Relaxed structures from a DFT study of an O vacancy near the interface of amorphous SiO2 on β-Ga2O3(-201)

They can include metastable forms and reference structures, such as a clean host or a free molecule. Learned potentials proposed many of the starting structures, and made any amorphous part.

A periodic cell (Ga60O155Si33, charge +1, net moment 1 μB), relaxed in r2SCAN:
248
Lattice="10.5862 0 0 0.3246 10.5813 0 0 0 27.0751" pbc="T T T"
Ga 4.154 6.806 0.349
Ga 8.004 0.544 0.366
Ga 10.24 2.918 0.651
Ga 1.77 4.759 0.715
O 9.758 1.129 0.846
O 3.526 5.154 0.902
O 9.031 6.595 1.036
O 8.033 9.325 0.987
O 5.891 7.177 1.087
O 2.045 0.346 1.215
O 1.392 3.045 1.172
O 10.848 8.909 1.208
O 6.902 1.552 1.388
O 6.27 4.346 1.437
O 3.08 7.994 1.366
Ga 6.342 8.891 1.429
O 4.074 2.349 1.477
O 5.076 10.124 1.471
O 9.026 3.885 1.592
O 0.851 5.994 1.699
Ga 9.24 8.428 2.133
Ga 4.518 4.022 2.249
Ga 0.183 0.101 2.255
Ga 7.436 3.106 2.273
Ga 6.547 5.918 2.305
Ga 5.271 1.19 2.357
Ga 2.447 2.075 2.431
Ga 1.575 7.512 2.45
Ga 3.515 9.603 2.438
Ga 9.7 5.476 2.547
O 9.568 10.021 3.215
O 0.793 1.505 3.343
O 1.738 9.281 3.323
O 2.97 3.634 3.44
O 5.085 5.586 3.419
O 10.029 7.293 3.413
O 3.501 0.715 3.471
O 5.78 2.809 3.457
O 7.951 5.525 3.456
O 8.537 2.214 3.62
O 4.595 8.472 3.634
O 6.725 10.577 3.57
O 10.709 4.365 3.721
O 2.374 6.485 3.79
Ga 8.061 0.53 4.17
Ga 10.213 2.669 4.214
Ga 1.837 4.79 4.266
Ga 4.092 6.821 4.309
Ga 6.204 9.008 4.349
Ga 1.53 9.419 5.239
Ga 3.4 0.932 5.332
Ga 5.58 3.081 5.276
Ga 7.742 5.27 5.314
Ga 9.905 7.341 5.298
O 7.287 3.566 5.809
O 1.018 7.755 5.824
O 3.217 9.819 5.828
O 5.098 1.392 5.853
O 9.451 5.652 5.866
O 0.033 0.041 5.997
O 7.879 0.713 6.031
O 6.537 6.452 6.019
O 8.682 8.529 5.978
O 2.24 2.144 6.08
O 10.075 2.812 6.07
O 4.421 4.259 6.08
O 1.66 4.91 6.111
O 3.836 7.028 6.123
O 5.97 9.193 6.142
Ga 0.679 1.563 7.097
Ga 8.284 2.47 7.063
Ga 2.877 3.668 7.138
Ga 10.487 4.551 7.117
Ga 5.024 5.795 7.14
Ga 2.061 6.668 7.095
Ga 7.17 7.94 7.146
Ga 9.367 10.054 7.053
Ga 6.067 0.373 7.157
Ga 4.207 8.811 7.159
O 9.478 1.226 8.084
O 6.757 1.899 8.147
O 3.257 5.414 8.13
O 0.513 6.089 8.12
O 5.424 7.551 8.12
O 2.651 8.206 8.107
O 7.602 9.692 8.093
O 4.824 10.373 8.134
O 1.085 3.315 8.16
O 8.927 3.959 8.151
O 10.398 8.948 8.229
O 1.689 0.486 8.314
O 6.096 4.718 8.308
O 8.24 6.814 8.278
O 3.912 2.611 8.376
Ga 9.924 7.285 8.845
Ga 7.764 5.154 8.927
Ga 1.488 9.398 8.873
Ga 3.351 0.957 9.002
Ga 5.583 3.073 8.986
Ga 9.334 1.35 9.943
Ga 0.941 3.431 10.049
Ga 3.112 5.531 9.996
Ga 5.255 7.673 9.993
Ga 7.418 9.827 9.976
O 6.988 8.091 10.397
O 9.15 10.248 10.394
O 4.815 5.959 10.47
O 0.407 1.771 10.576
O 2.625 3.876 10.615
O 9.806 7.317 10.69
O 4.164 8.93 10.684
O 1.3 9.432 10.7
O 5.959 0.383 10.815
O 3.128 1.155 10.807
O 5.608 3.247 10.834
O 7.652 5.208 10.79
O 2.005 6.782 10.755
O 10.341 4.584 10.926
O 8.305 2.296 11.273
Ga 7.965 7.049 11.622
Ga 10.208 9.183 11.619
Ga 0.481 6.186 11.702
Ga 5.723 4.927 11.829
Ga 2.675 8.375 11.754
Ga 1.473 0.709 11.922
Ga 6.411 1.849 11.987
Ga 3.526 2.812 12.039
Ga 8.759 4.144 11.997
Ga 4.648 10.461 11.969
O 8.628 8.668 12.462
O 6.354 6.492 12.626
O 10.366 0.176 12.651
O 2.923 10.009 12.701
O 4.748 1.597 12.797
O 0.691 7.873 12.831
O 1.91 2.314 12.942
O 4.181 4.431 12.856
Ga 9.113 1.417 12.961
O 1.414 5.16 13.013
O 8.967 5.964 12.951
O 3.644 7.287 12.995
O 6.965 3.708 13.174
O 5.689 9.382 13.182
O 7.462 0.757 13.351
O 9.676 3.115 13.359
Ga 3.08 5.702 13.623
Ga 7.465 9.524 13.558
Ga 5.371 7.647 13.726
Ga 0.833 3.552 13.757
Si 8.411 6.59 14.432
Si 0.557 7.9 14.468
O 7.371 7.858 14.533
Si 6.98 3.886 14.836
O 0.878 9.395 14.948
O 9.772 7.25 15.05
O 1.66 6.864 15.054
O 7.797 5.267 15.17
O 4.803 7.248 15.405
O 7.651 2.565 15.515
O 5.496 4.002 15.512
O 0.733 4.206 15.465
O 9.256 0.411 15.595
O 3.136 5.171 15.67
Si 1.498 5.512 15.969
Si 0.486 10.462 16.091
O 1.142 1.169 16.282
Si 8.106 1.283 16.383
O 3.24 2.799 16.414
Si 4.177 4.109 16.421
Si 4.834 8.045 16.767
O 3.884 9.386 16.844
O 6.86 0.369 16.884
O 6.364 8.499 17.133
Si 2.115 2.027 17.285
O 0.941 5.972 17.386
O 0.504 9.584 17.439
O 8.927 1.741 17.69
O 4.468 4.585 17.951
O 4.239 7.156 18.008
Si 6.741 9.81 17.989
O 3.007 1.078 18.215
O 8.128 4.171 18.179
O 1.3 2.992 18.31
Si 3.799 10.134 18.293
O 9.138 6.46 18.723
Si 4.863 5.922 18.826
O 6.467 6.133 18.805
Si 10.759 6.302 18.776
O 5.357 10.153 18.819
Si 8.478 2.748 18.851
Si 0.987 9.241 18.946
O 7.989 9.537 18.999
Si 7.9 5.486 19.101
O 2.577 9.47 19.157
O 0.745 7.693 19.313
O 7.101 2.218 19.532
Si 0.641 3.471 19.723
O 0.543 5.084 19.758
O 10.536 10.134 19.838
O 9.737 2.843 19.859
Si 8.987 9.81 20.254
O 4.315 5.92 20.357
O 7.888 4.997 20.646
Si 6.931 1.585 21.021
O 1.464 3.064 21.035
O 8.049 0.438 21.116
O 5.439 0.993 21.205
O 9.106 8.558 21.285
O 3.294 10.362 21.714
Si 7.298 4.364 22.019
Si 4.393 5.61 21.966
O 7.33 2.747 22.069
Si 4.148 0.856 22.163
O 5.737 4.74 22.197
O 3.528 2.317 22.351
Si 2.322 3.368 22.367
O 3.023 4.825 22.367
O 0.906 8.826 22.511
Si 9.85 8.658 22.725
Si 2.173 9.822 22.81
O 4.521 6.88 22.984
O 8.273 4.92 23.178
O 1.183 0.599 23.357
O 9.393 7.333 23.542
O 9.28 9.985 23.486
O 4.689 0.422 23.624
O 1.377 3.144 23.704
O 3.096 9.213 23.99
Si 8.312 6.243 24.099
O 6.796 6.733 24.217
Si 0.863 1.767 24.396
Si 5.262 7.174 24.427
Si 4.421 9.917 24.642
O 9.866 1.606 24.735
O 5.482 8.742 24.828
Si 8.98 0.221 24.872
O 8.745 5.839 25.594
O 7.647 0.639 25.664
O 4.42 6.556 25.658
O 1.582 1.512 25.852
O 9.931 9.692 25.915
O 3.736 0.048 26.059
O 0.311 7.229 26.277
O 1.85 9.426 26.275
Si 2.247 0.251 26.643
Si 0.441 8.789 26.629
O 10.716 4.64 26.727
Si 9.832 6.067 26.735

A periodic cell (Ga60O155Si33, charge +1, net moment 1 μB), relaxed in r2SCAN:
248
Lattice="10.5862 0 0 0.3246 10.5813 0 0 0 27.0751" pbc="T T T"
Ga 4.192 6.738 0.345
Ga 8.071 0.496 0.399
Ga 6.268 8.925 0.461
Ga 10.248 2.901 0.653
Ga 1.782 4.746 0.704
O 9.821 1.099 0.863
O 3.549 5.087 0.889
O 9.052 6.574 1.002
O 8.018 9.326 1.033
O 5.87 7.192 1.105
O 2.112 0.326 1.21
O 1.407 3.025 1.16
O 0.277 8.892 1.192
O 6.959 1.584 1.327
O 3.043 7.915 1.312
O 6.283 4.331 1.431
O 5.145 10.052 1.439
O 4.098 2.282 1.504
O 9.044 3.872 1.603
O 0.862 5.958 1.71
Ga 9.233 8.421 2.088
Ga 5.372 1.106 2.238
Ga 0.222 0.049 2.277
Ga 7.455 3.101 2.287
Ga 4.558 3.973 2.272
Ga 6.53 5.932 2.267
Ga 3.582 9.474 2.291
Ga 2.461 2.048 2.38
Ga 9.706 5.466 2.538
Ga 1.574 7.476 2.469
O 9.601 9.991 3.23
O 1.765 9.264 3.294
O 0.882 1.458 3.368
O 5.807 2.796 3.44
O 5.104 5.548 3.433
O 7.943 5.581 3.429
O 10.028 7.292 3.384
O 6.437 0 3.531
O 2.993 3.555 3.468
O 3.709 0.522 3.583
O 8.578 2.165 3.606
O 4.594 8.432 3.594
O 0.143 4.335 3.711
O 2.415 6.446 3.783
Ga 8.071 0.48 4.178
Ga 10.243 2.636 4.208
Ga 1.86 4.76 4.258
Ga 4.141 6.813 4.319
Ga 5.449 9.775 4.45
Ga 5.556 3.091 5.245
Ga 1.525 9.444 5.204
Ga 7.71 5.295 5.279
Ga 9.887 7.364 5.27
Ga 3.284 1.047 5.361
O 5.051 1.381 5.83
O 7.258 3.588 5.781
O 9.424 5.674 5.832
O 1.005 7.783 5.789
O 3.213 9.871 5.827
O 0.026 0.064 5.986
O 7.856 0.733 6.032
O 6.503 6.464 6.006
O 8.675 8.552 5.969
O 2.152 2.228 6.082
O 10.043 2.831 6.062
O 4.396 4.261 6.077
O 1.636 4.939 6.101
O 3.813 7.054 6.124
O 5.878 9.283 6.148
Ga 8.251 2.495 7.034
Ga 9.339 10.072 7.035
Ga 0.616 1.598 7.12
Ga 10.45 4.585 7.094
Ga 5.001 5.821 7.127
Ga 2.034 6.701 7.067
Ga 7.139 7.973 7.06
Ga 6.024 0.398 7.204
Ga 2.837 3.727 7.158
Ga 4.182 8.847 7.206
O 9.442 1.252 8.082
O 6.72 1.935 8.133
O 8.89 3.99 8.124
O 3.226 5.447 8.127
O 0.478 6.127 8.089
O 5.405 7.586 8.107
O 2.612 8.237 8.098
O 7.564 9.706 8.079
O 1.044 3.353 8.164
O 8.199 6.85 8.248
O 10.366 8.98 8.221
O 4.782 10.414 8.183
O 1.656 0.519 8.305
O 6.061 4.748 8.302
O 3.875 2.64 8.362
Ga 9.881 7.314 8.82
Ga 7.734 5.191 8.903
Ga 1.451 9.43 8.866
Ga 3.303 1.001 9.017
Ga 5.546 3.108 8.977
Ga 9.3 1.371 9.94
Ga 0.905 3.456 10.05
Ga 3.079 5.555 9.993
Ga 5.231 7.692 9.983
Ga 7.388 9.838 9.965
O 6.959 8.108 10.396
O 9.117 10.267 10.383
O 4.783 5.981 10.46
O 0.375 1.793 10.571
O 2.594 3.897 10.608
O 1.971 6.805 10.744
O 9.774 7.338 10.671
O 4.136 8.947 10.678
O 1.271 9.458 10.692
O 5.931 0.398 10.808
O 3.09 1.185 10.817
O 5.573 3.266 10.824
O 7.622 5.229 10.771
O 10.305 4.607 10.918
O 8.27 2.315 11.263
Ga 7.939 7.064 11.609
Ga 10.176 9.202 11.606
Ga 0.446 6.209 11.69
Ga 2.645 8.396 11.743
Ga 5.692 4.946 11.815
Ga 1.44 0.73 11.925
Ga 6.38 1.866 11.975
Ga 3.494 2.832 12.039
Ga 8.723 4.162 11.983
Ga 4.62 10.477 11.965
O 8.601 8.683 12.454
O 10.332 0.196 12.642
O 6.327 6.506 12.615
O 2.894 10.027 12.694
O 4.72 1.615 12.79
O 4.15 4.451 12.845
O 0.658 7.889 12.817
O 1.878 2.335 12.942
O 8.936 5.98 12.939
Ga 9.079 1.435 12.957
O 1.381 5.18 12.999
O 3.613 7.304 12.98
O 6.933 3.725 13.156
O 5.659 9.398 13.175
O 7.43 0.772 13.34
O 9.641 3.134 13.347
Ga 7.436 9.538 13.548
Ga 3.047 5.722 13.611
Ga 0.796 3.575 13.747
Ga 5.341 7.661 13.71
Si 8.378 6.604 14.42
Si 0.525 7.914 14.454
O 7.342 7.873 14.522
Si 6.947 3.899 14.819
O 0.846 9.41 14.928
O 1.631 6.881 15.04
O 9.742 7.26 15.038
O 7.762 5.281 15.155
O 4.773 7.25 15.385
O 7.617 2.576 15.495
O 5.46 4.007 15.489
O 0.691 4.227 15.454
O 9.22 0.42 15.57
O 3.101 5.18 15.648
Si 1.466 5.528 15.954
Si 0.449 10.472 16.073
O 1.101 1.18 16.272
Si 8.068 1.29 16.359
O 3.197 2.808 16.393
Si 4.139 4.114 16.397
Si 4.801 8.051 16.745
O 3.853 9.393 16.817
O 6.823 0.374 16.857
O 6.331 8.503 17.113
Si 2.078 2.037 17.272
O 0.919 5.988 17.373
O 0.462 9.587 17.416
O 8.889 1.745 17.666
O 4.435 4.589 17.924
O 4.201 7.162 17.983
Si 6.708 9.816 17.966
O 8.085 4.176 18.145
O 2.975 1.085 18.195
O 1.267 2.999 18.303
Si 3.766 10.14 18.267
O 9.101 6.467 18.688
Si 8.434 2.756 18.822
Si 4.829 5.926 18.796
O 6.432 6.142 18.772
Si 10.722 6.313 18.755
O 5.323 10.159 18.795
Si 0.952 9.247 18.922
O 7.957 9.547 18.976
Si 7.864 5.493 19.067
O 2.542 9.473 19.125
O 0.704 7.703 19.299
O 7.06 2.223 19.503
Si 0.592 3.481 19.707
O 0.499 5.094 19.738
O 9.688 2.854 19.832
O 10.506 10.145 19.815
Si 8.958 9.819 20.229
O 4.282 5.913 20.324
O 7.854 5.002 20.611
Si 6.903 1.588 20.993
O 1.388 3.079 21.036
O 8.029 0.45 21.09
O 5.418 0.979 21.174
O 9.072 8.57 21.263
O 3.265 10.36 21.671
Si 4.365 5.597 21.929
O 7.305 2.748 22.039
Si 7.274 4.365 21.985
Si 4.111 0.866 22.111
O 5.709 4.729 22.162
O 3.499 2.333 22.253
Si 2.288 3.374 22.34
O 2.989 4.83 22.337
O 0.875 8.833 22.473
Si 9.82 8.669 22.701
Si 2.142 9.825 22.77
O 4.505 6.866 22.941
O 8.258 4.921 23.136
O 1.167 0.608 23.322
O 9.363 7.342 23.515
O 9.268 9.999 23.471
O 4.621 0.473 23.593
O 1.39 3.138 23.704
O 3.061 9.214 23.951
Si 8.303 6.232 24.075
O 6.781 6.694 24.224
Si 0.879 1.757 24.391
Si 5.248 7.161 24.377
Si 4.399 9.914 24.573
O 5.486 8.751 24.658
O 9.889 1.593 24.758
Si 8.998 0.206 24.874
O 8.775 5.818 25.555
O 4.405 6.591 25.627
O 7.682 0.613 25.694
O 1.629 1.49 25.829
O 9.967 9.653 25.88
O 3.766 -0.001 26.027
O 0.344 7.2 26.263
O 1.877 9.41 26.278
Si 2.284 0.229 26.628
Si 0.47 8.761 26.619
O 0.142 4.615 26.718
Si 9.85 6.047 26.708

A periodic cell (Ga60O155Si33, charge +2), relaxed in r2SCAN:
248
Lattice="10.5862 0 0 0.3246 10.5813 0 0 0 27.0751" pbc="T T T"
Ga 8.019 0.397 0.362
Ga 4.302 6.809 0.393
Ga 10.23 2.895 0.602
Ga 1.806 4.769 0.672
O 9.755 1.097 0.863
O 3.564 5.169 0.942
O 9.1 6.563 1.026
O 8.009 9.242 1.118
O 2.078 0.367 1.19
O 1.369 3.069 1.163
O 0.328 8.902 1.179
O 6.92 1.48 1.346
O 5.969 7.253 1.313
O 3.106 7.96 1.313
O 4.002 2.386 1.423
O 5.068 10.138 1.385
O 6.285 4.267 1.454
O 9.04 3.836 1.611
O 0.904 5.953 1.723
Ga 6.349 8.977 1.896
Ga 5.235 1.228 2.126
Ga 9.339 8.344 2.064
Ga 0.184 0.073 2.241
Ga 7.471 3.006 2.275
Ga 4.514 4.027 2.268
Ga 6.592 5.835 2.306
Ga 3.491 9.574 2.283
Ga 2.397 2.101 2.374
Ga 9.748 5.428 2.549
Ga 1.648 7.455 2.47
O 9.646 9.924 3.231
O 1.8 9.25 3.291
O 0.86 1.449 3.36
O 5.783 2.675 3.412
O 10.078 7.247 3.401
O 3.68 0.58 3.535
O 2.998 3.553 3.484
O 5.145 5.513 3.469
O 7.995 5.55 3.456
O 4.724 8.483 3.527
O 6.802 10.184 3.47
O 8.556 2.06 3.592
O 0.163 4.297 3.718
O 2.494 6.439 3.776
Ga 8.068 0.347 4.162
Ga 10.207 2.607 4.215
Ga 1.874 4.77 4.275
Ga 4.217 6.847 4.308
Ga 5.344 9.892 4.587
Ga 5.561 3.022 5.227
Ga 1.549 9.418 5.211
Ga 3.224 1.079 5.337
Ga 7.733 5.255 5.307
Ga 9.912 7.332 5.284
O 5.064 1.234 5.714
O 7.267 3.529 5.73
O 3.294 9.849 5.738
O 9.449 5.638 5.838
O 1.04 7.752 5.773
O 0.052 0.035 5.988
O 7.845 0.666 5.997
O 6.521 6.425 6.009
O 8.694 8.515 5.971
O 2.124 2.236 6.083
O 10.029 2.797 6.062
O 4.418 4.187 6.081
O 1.655 4.931 6.108
O 3.856 7.04 6.108
O 5.897 9.227 6.187
Ga 8.25 2.463 7.028
Ga 9.35 10.035 7.046
Ga 0.602 1.578 7.143
Ga 10.455 4.564 7.12
Ga 5.022 5.782 7.131
Ga 2.05 6.679 7.073
Ga 7.163 7.928 7.079
Ga 6.039 0.337 7.238
Ga 2.842 3.713 7.18
Ga 4.218 8.804 7.238
O 9.431 1.219 8.082
O 6.696 1.914 8.076
O 8.883 3.96 8.112
O 3.251 5.429 8.124
O 0.496 6.107 8.093
O 5.426 7.538 8.128
O 2.622 8.23 8.068
O 7.591 9.669 8.096
O 1.046 3.331 8.169
O 8.227 6.808 8.249
O 10.391 8.942 8.211
O 4.781 10.393 8.18
O 1.675 0.486 8.279
O 3.89 2.598 8.341
O 6.084 4.708 8.293
Ga 9.9 7.287 8.844
Ga 7.745 5.161 8.929
Ga 1.463 9.407 8.877
Ga 3.306 0.976 9.03
Ga 5.551 3.081 8.986
Ga 9.32 1.341 9.965
Ga 3.103 5.527 10.011
Ga 5.26 7.647 10.014
Ga 7.425 9.793 9.997
Ga 0.924 3.432 10.073
O 6.994 8.06 10.393
O 9.159 10.225 10.374
O 4.814 5.932 10.464
O 0.409 1.754 10.55
O 2.626 3.86 10.595
O 1.99 6.779 10.744
O 9.799 7.311 10.687
O 4.159 8.913 10.678
O 1.296 9.43 10.697
O 5.96 0.368 10.801
O 3.111 1.155 10.823
O 5.602 3.234 10.826
O 7.646 5.199 10.788
O 10.324 4.581 10.929
O 8.295 2.284 11.279
Ga 7.96 7.035 11.637
Ga 10.204 9.174 11.625
Ga 0.469 6.183 11.711
Ga 5.717 4.911 11.844
Ga 2.67 8.365 11.757
Ga 1.464 0.705 11.938
Ga 6.412 1.83 11.978
Ga 8.743 4.131 12.007
Ga 4.645 10.447 11.974
Ga 3.517 2.808 12.059
O 8.614 8.67 12.454
O 10.354 0.176 12.644
O 6.343 6.486 12.623
O 2.919 9.999 12.699
O 4.748 1.585 12.788
O 0.688 7.874 12.829
O 1.895 2.314 12.942
O 4.167 4.425 12.858
Ga 9.107 1.403 13.025
O 1.414 5.151 13.003
O 8.968 5.961 12.954
O 3.642 7.272 12.985
O 6.96 3.714 13.172
O 5.685 9.367 13.174
O 7.448 0.745 13.352
O 9.672 3.109 13.365
Ga 3.071 5.701 13.647
Ga 7.457 9.512 13.571
Ga 5.363 7.637 13.734
Ga 0.826 3.556 13.771
Si 8.416 6.587 14.442
O 7.368 7.847 14.531
Si 0.561 7.904 14.472
Si 6.979 3.889 14.842
O 0.884 9.399 14.948
O 1.661 6.857 15.043
O 9.774 7.258 15.049
O 7.807 5.263 15.173
O 4.788 7.245 15.409
O 7.648 2.563 15.506
O 5.498 4.019 15.515
O 0.728 4.214 15.472
O 9.27 0.433 15.568
O 3.134 5.174 15.679
Si 1.497 5.516 15.982
Si 0.495 10.474 16.089
O 1.154 1.177 16.274
Si 8.116 1.288 16.381
O 3.255 2.801 16.404
Si 4.182 4.116 16.434
Si 4.827 8.043 16.775
O 3.873 9.379 16.85
O 6.878 0.366 16.881
O 6.36 8.502 17.118
Si 2.13 2.032 17.28
O 0.94 5.989 17.39
O 0.495 9.603 17.439
O 8.955 1.751 17.674
O 4.467 4.589 17.965
O 4.246 7.157 18.024
Si 6.742 9.806 17.982
O 3.02 1.085 18.209
O 8.162 4.177 18.184
O 1.323 3.009 18.298
Si 3.798 10.137 18.296
O 9.147 6.469 18.742
Si 8.517 2.752 18.846
Si 4.872 5.923 18.846
O 6.476 6.125 18.805
Si 10.767 6.313 18.789
O 5.36 10.15 18.814
Si 0.978 9.258 18.949
O 7.987 9.524 18.991
Si 7.912 5.487 19.109
O 2.567 9.492 19.161
O 0.748 7.709 19.317
O 7.142 2.215 19.52
Si 0.675 3.478 19.719
O 0.567 5.091 19.764
O 10.517 10.147 19.84
O 9.774 2.84 19.858
Si 8.97 9.802 20.252
O 4.341 5.927 20.386
O 7.894 4.998 20.654
Si 6.928 1.595 21.005
O 1.521 3.06 21.019
O 7.997 0.403 21.13
O 5.401 1.086 21.154
O 9.113 8.543 21.274
O 3.283 10.416 21.695
Si 7.31 4.357 22.023
Si 4.41 5.607 21.997
O 7.35 2.741 22.062
Si 4.158 0.881 22.156
O 5.751 4.731 22.224
Si 2.321 3.375 22.384
O 3.032 4.827 22.387
O 3.514 2.312 22.48
O 0.932 8.843 22.468
Si 9.887 8.642 22.694
Si 2.181 9.849 22.787
O 4.536 6.854 23.051
O 8.286 4.908 23.187
O 1.17 0.598 23.385
O 9.49 7.298 23.512
O 9.303 9.946 23.488
O 4.777 0.351 23.555
O 1.316 3.165 23.687
O 3.112 9.231 23.957
Si 8.363 6.256 24.063
O 6.881 6.841 24.148
Si 0.818 1.787 24.382
Si 5.334 7.168 24.456
Si 4.439 9.925 24.61
O 9.825 1.593 24.736
Si 8.97 0.187 24.864
O 5.444 8.73 24.91
O 8.761 5.863 25.578
O 7.635 0.562 25.675
O 4.628 6.465 25.736
O 1.516 1.565 25.867
O 9.933 9.672 25.938
O 3.723 0.156 25.975
O 1.878 9.46 26.245
O 0.369 7.216 26.266
Si 2.248 0.304 26.59
Si 0.489 8.783 26.599
O 0.148 4.633 26.708
Si 9.865 6.066 26.698
